First-principles data

Formula & Theory & Remark & Result \\
\hline
film of cubic GaP(110) on trigonal Rb$_{2}$PtC$_{2}$(10$\bar{1}$0) & r2SCAN+rVV10 & - & work of separation W$_{sep}$ 0.316 J/m^2; shortest interatomic distance across the interface 3.40 angstrom; potential step due to the interface dipole 2.20 eV \\
Fm-3m PrN(100) on F-43m GaAs(100) & r2SCAN+rVV10 & - & work of separation W$_{sep}$ 1.15 J/m^2; shortest interatomic distance across the interface 1.96 angstrom; potential step due to the interface dipole -2.25 eV \\
film of hexagonal NbAu$_{2}$(10$\bar{1}$1) on cubic InSb(110) & r2SCAN+rVV10 & this method failed a lab check: work of separation & work of separation W$_{sep}$ 1.67 J/m^2 \\
film of orthorhombic BiInO$_{3}$(100) on tetragonal SnO$_{2}$(100) & r2SCAN+rVV10 & - & work of separation W$_{sep}$ 1.72 J/m^2; shortest interatomic distance across the interface 2.04 angstrom; potential step due to the interface dipole -1.11 eV \\
film of fcc Au(100) on tetragonal Pt$_{3}$Ge(101) & r2SCAN+rVV10 & - & work of separation W$_{sep}$ 2.62 J/m^2; shortest interatomic distance across the interface 2.62 angstrom; interfacial contact potential -0.201 eV \\
film of tetragonal ZnGeAs$_{2}$(110) on cubic KBr(100), coincidence cell 2 & r2SCAN+rVV10 & - & work of separation W$_{sep}$ 0.195 J/m^2; shortest interatomic distance across the interface 3.49 angstrom; potential step due to the interface dipole 0.305 eV \\
film of orthorhombic CoB(210) on tetragonal Sn(100) & r2SCAN+rVV10 & - & work of separation W$_{sep}$ 1.94 J/m^2; shortest interatomic distance across the interface 2.40 angstrom; interfacial contact potential 1.36 eV \\
I4/mmm KAgO(110) on P61 In2Se3(10-10) & r2SCAN+rVV10 & - & work of separation W$_{sep}$ 0.482 J/m^2; shortest interatomic distance across the interface 2.15 angstrom; potential step due to the interface dipole -2.50 eV \\
film of zircon-type HfSiO$_{4}$(101) on hexagonal BN(0001) & r2SCAN+rVV10 & - & work of separation W$_{sep}$ 0.541 J/m^2; shortest interatomic distance across the interface 2.61 angstrom; potential step due to the interface dipole 0.756 eV \\
film of orthorhombic LaGaO$_{3}$(001) on cubic AlP(110) & r2SCAN+rVV10 & - & work of separation W$_{sep}$ 1.94 J/m^2; shortest interatomic distance across the interface 1.83 angstrom; potential step due to the interface dipole -1.86 eV \\
R-3m NiCl2(0001) on Fd-3m Ge(111) & r2SCAN+rVV10 & - & work of separation W$_{sep}$ 0.376 J/m^2; shortest interatomic distance across the interface 3.51 angstrom; potential step due to the interface dipole -0.00680 eV \\
film of cubic GaAs(110) on cubic Si(100), coincidence cell 4 & r2SCAN+rVV10 & - & work of separation W$_{sep}$ 1.63 J/m^2; shortest interatomic distance across the interface 2.38 angstrom; potential step due to the interface dipole -0.264 eV \\
film of tetragonal Hf$_{5}$Te$_{4}$(110) on trigonal Te(10$\bar{1}$0) & r2SCAN+rVV10 & this method failed a lab check: work of separation & work of separation W$_{sep}$ 1.03 J/m^2 \\
Cmm2 V2MoO8(100) on Cmcm BaZnOS(010) & r2SCAN+rVV10 & - & work of separation W$_{sep}$ 1.10 J/m^2; shortest interatomic distance across the interface 1.62 angstrom \\
film of cubic NiMnSb(111) on rhombohedral Bi$_{2}$Se$_{3}$(0001) & r2SCAN+rVV10 & this method failed a lab check: work of separation & work of separation W$_{sep}$ 1.76 J/m^2 \\
film of orthorhombic CrB(010) on cubic Fe(100) & r2SCAN+rVV10 & - & work of separation W$_{sep}$ 6.67 J/m^2; shortest interatomic distance across the interface 2.21 angstrom; interfacial contact potential 0.507 eV \\